We ran SevenNet-0 (machine-learned potential) on scandium aluminate (ScAlO3) (R32, #155) and found that its bulk elastic modulus is 196 GPa. As measured, ScAlO3 (orthorhombic perovskite, Pnma) has a bulk modulus of 218 GPa (298 K). We ran PET-OMAD-S (machine-learned potential) on SrSi2 (P6/mmm) and found that its bulk elastic modulus is 51 GPa. When SrSi2 (SrSi2 type, P4332) is measured, the bulk modulus is 50.3 GPa. When ordered Mg0.75Hg0.25S0.75Se0.25 (Pm, #6) is calculated with PET-OMat-S+D3(BJ) (machine-learned potential), the bulk elastic modulus is 55 GPa. When ordered MnSe0.5Te0.5 (P-6m2, #187) is calculated with MACE-MPA-0 (machine-learned potential), the bulk elastic modulus is 45 GPa. We ran SevenNet-l3i5 (machine-learned potential) on ordered Al0.25In0.75Bi (P-43m, #215) and found that its bulk elastic modulus is 33 GPa. When rock-salt ZrN (Fm-3m) is calculated with PBEsol, the bulk elastic modulus is 272 GPa. Experimentally, it has a bulk modulus of 248 GPa. We ran PET-OMat-S (machine-learned potential) on ordered SrAuSi0.5Ge0.5 (Pmm2, #25) and found that its bulk elastic modulus is 55 GPa. We ran PBEsol on YScIn2N4 (Pmmm) and found that its bulk elastic modulus is 174 GPa.